First-principles data

We ran PBE on Zr₆CN₃ (R3) and found that its density of states within about 0.4 eV of the Fermi level is 0.544 states/eV per atom.

When N at the O position (N_O) in RuO₂ (P4₂/mnm) (1 in 16) is calculated with PBEsol, the density of states within about 0.4 eV of the Fermi level is 0.642 states/eV per atom.

When a neutral Hf vacancy (site 1 of 3) in Hf3P2 (Pnma) (40-atom cell) is calculated with r2SCAN, the density of states within about 0.4 eV of the Fermi level is 0.423 states/eV per atom.

When F at the C position (F_C) in HfZrC₂ (R3̄m) (25% F) is calculated with PBE, the density of states within about 0.4 eV of the Fermi level is 0.384 states/eV per atom.

When P at the C position (P_C) in Si₇C (P4̄3m) (1 in 4) is calculated with PBE (remark: doubtful), the density of states within about 0.4 eV of the Fermi level is 0.117 states/eV per atom.

When a neutral Hf-on-Zr antisite (next to 6 N) in HfZr2CN2 (P3m1) (24-atom cell) is calculated with r2SCAN, the density of states within about 0.4 eV of the Fermi level is 0.281 states/eV per atom.

We ran PBE on CoNb₃S₆ (P6₃22) and found that its density of states within about 0.4 eV of the Fermi level is 0.480 states/eV per atom.

We ran r2SCAN on Cr₃Mo₃Si₂ (R32) and found that its density of states within about 0.4 eV of the Fermi level is 0.610 states/eV per atom.

When a neutral Ta vacancy in TaMoSSe3 (P3m1) (24-atom cell) is calculated with LDA, the density of states within about 0.4 eV of the Fermi level is 0.253 states/eV per atom.

When CuFe₅Se₆ (P3̄m1) is calculated with PBEsol, the density of states within about 0.4 eV of the Fermi level is 0.951 states/eV per atom, the spin polarisation near the Fermi level is -16.62 % and the largest spin moment on one atom is 2.034 μB.

We ran PBEsol on a neutral In interstitial (Inᵢ) in In₃SbBi₂ (Pmm2) (24-atom cell) and found that its density of states within about 0.4 eV of the Fermi level is 0.384 states/eV per atom.

When SbTaS2Se2 (P-6m2) is calculated with r2SCAN, the density of states within about 0.4 eV of the Fermi level is 0.517 states/eV per atom.

When Bi at the Ta position (Bi_Ta) (6-fold site) in Ta₃CN₂ (Cm) (1 in 18) is calculated with r²SCAN+SOC, the density of states within about 0.4 eV of the Fermi level is 0.252 states/eV per atom.

We ran r2SCAN on NaLiPt₄ (F4̄3m) (remark: doubtful) and found that its density of states within about 0.4 eV of the Fermi level is 0.371 states/eV per atom.

We ran LDA on a neutral Ti vacancy (V_Ti) in HfTiN₂ (P4/mmm) (under +2% of biaxial strain in the (001) plane, 32-atom cell) and found that its density of states within about 0.4 eV of the Fermi level is 0.392 states/eV per atom.

When Ni₄GeSi (Pmn2₁) is calculated with rev-vdW-DF2, the density of states within about 0.4 eV of the Fermi level is 0.435 states/eV per atom.